Calculated properties

## InAsSe (space group No. 62), neutral Se-site vacancy
DFT-r2SCAN results
change in total cell magnetization due to one vacancy: 0.00 μB

## Cd2ZnS3 (space group No. 9)
a fit to the RPA's screening (on r2SCAN's bands) results
screening wavenumber: 1.25 Å⁻¹

## DyCrSe3 (space group No. 62)
r2SCAN+rVV10 results
crystal density: 7.13 g/cm^3
decomposition energy (negative if stable): 35 meV atom⁻¹

## Ba2Mg7 (space group R-3m), (0001) surface
DFT-r2SCAN results
vacuum work function: 2.29 eV

## Ta2Ir3B5 (space group No. 12)
DFT-r2SCAN results
volume per atom: 10.6 Å³/atom

## Pd6Ag5Sb (space group No. 47), (113) facet
RPBE results
remark: on (113), next to Pd and Sb
RPBE energy barrier for dissociative chemisorption of O2(g): 0.69 eV
RPBE energy barrier for O2 dissociation from the molecularly adsorbed state: 0.77 eV
RPBE energy of the O2 dissociation transition state relative to the gas-phase molecule and clean surface: 0.695 eV

## B2 FeCo, (110) facet
BEEF-vdW, on RPBE's structures results
O adsorption energy (BEEF-vdW): -0.63 eV

## CaNi4B (space group No. 191)
DFT-r2SCAN results
shear modulus: 66 GPa
E-modulus: 174 GPa

## MgIn2S4 (space group No. 227)
G0W0 with the Bethe-Salpeter equation (from r2SCAN) results
theoretical optical gap E_opt from G_0W_0 plus the Bethe-Salpeter equation: 2.96 eV
G0W0-BSE energy of the first direct exciton: 2.96 eV
theoretical exciton binding energy included in the optical gap: 0.16 eV

## Zr7O8N4 (space group P1), interstitial Cl
DFT-r2SCAN results
remark: with the framework broken
binding energy for single-Cl insertion: -2.88 eV

## Rb4SrI6 (space group R-3c)
r2SCAN+rVV10 results
crystal density: 3.90 g/cm^3
decomposition energy (negative if stable): 1 meV atom⁻¹
cohesive energy E_c: 3.05 eV atom⁻¹

## Cd2SiTe4 (space group No. 121)
DFT-r2SCAN results
shear modulus: 12 GPa
E-modulus: 32 GPa